At the r2SCAN+rVV10 level, an inhibitor layer of dichlorodimethylsilane (bound by SiMe2Cl2 + H* → SiC2H6Cl* + HCl) on methylated amorphous SiO2 with 2.8 Si-CH3/nm² and 1.4 OH/nm² (model of SiOCH) (1.45 nm² supercell) (remark: this method missed its lab check on layers' densities and losses; another form might fill its gaps; one patch of a glass that a learned potential made; the slab may have a lower form; this layer may not form) shows a maximum coverage before sites run out or added molecules gain over 0.5 eV less than the first of 0.7 molecules per nm².
According to RPBE//r2SCAN+rVV10, an inhibitor layer of pentanenitrile (bound by BuCN → C5H8N* + ½ H2) on clean ruthenium (0001) surface (1.57 nm² supercell) (remark: r2SCAN+rVV10 missed its lab check on layers' densities and losses) has a maximum coverage before sites run out or added molecules gain over 1.4 eV less than the first of 2.5 molecules per nm².
According to rev-vdW-DF2//r2SCAN+rVV10, an inhibitor layer of pyridine (bound by pyridine → pyridine*) on OH-terminated amorphous HfO2 (6.7 OH nm⁻²) (1.19 nm² supercell) (remark: r2SCAN+rVV10 missed its lab check on layers' densities and losses; one more molecule would fit; one patch of a glass that a learned potential made; this layer may not form) has a maximum coverage before sites run out or added molecules gain over 0.5 eV less than the first of 1.7 molecules per nm².
According to ωB97M-V//r2SCAN+rVV10, an inhibitor layer of tris(dimethylamino)(methyl)silane (bound by SiMe(NMe2)3 + H* → SiC5H15N2* + C2H7N) on OH-terminated amorphous Al2O3 (7.2 OH nm⁻²) (1.11 nm² supercell) (remark: r2SCAN+rVV10 missed its lab check on layers' densities and losses; one patch of a glass that a learned potential made; the full layer is bonded otherwise than a lone molecule; the slab has a lower form) has a maximum coverage before sites run out or added molecules gain over 0.7 eV less than the first of 1.8 molecules per nm².
According to rev-vdW-DF2//r2SCAN+rVV10, an inhibitor layer of FC6H4NH2 (bound by FC6H4NH2 → C6H5NF* + ½ H2) on clean tungsten (110) surface (1.48 nm² supercell) (remark: r2SCAN+rVV10 missed its lab check on layers' densities and losses) has a maximum coverage before sites run out or added molecules gain over 2.0 eV less than the first of 2.7 molecules per nm².
At the optB88-vdW//r2SCAN+rVV10 level, an inhibitor layer of methoxytrimethylsilane (bound by SiMe3(OMe) → SiC4H11O* + ½ H2) on clean molybdenum (110) surface (1.54 nm² supercell) (remark: r2SCAN+rVV10 missed its lab check on layers' densities and losses) shows a maximum coverage before sites run out or added molecules gain over 0.9 eV less than the first of 2.6 molecules per nm².